Calculated properties

α-gallium nitride, indium–manganese complex ($\mathrm{In_{Ga}}$–$\mathrm{Mn_{Ga}}$), charge -1, spin 5/2, about Cs symmetry, nucleus: Ga with 4 N at 1.89 to 1.96 Å, 3.24 Å from the atom with the most spin, mean of 2 alike | DD-PBE0 on HSE06 geometries (remark: the isotropic part lacks core polarization) | A$_{iso}$(⁶⁹Ga): 11.0 MHz | Ga-69 dipolar hyperfine constant A$_{dip}$ (A∥ = A$_{iso}$ + 2A_dip): 0.60 MHz
β-gallium oxide (C2/m), lithium–nitrogen complex ($\mathrm{Li_{Ga}}$–$\mathrm{N_{O}}$), charge 0, spin 1/2, on the O site with 3 Ga at a mean 1.91 Å and the Ga site with 6 O at a mean 2.00 Å, about C1 symmetry, nucleus: Ga with 5 O at 1.94 to 2.03 Å and 1 N at 2.11 Å, 2.11 Å from the atom with the most spin | PBEsol on HSE06 geometries (remark: the isotropic part lacks core polarization) | A$_{iso}$(⁶⁹Ga): -50.2 MHz | Ga-69 dipolar hyperfine constant A$_{dip}$ (A∥ = A$_{iso}$ + 2A_dip): 1.36 MHz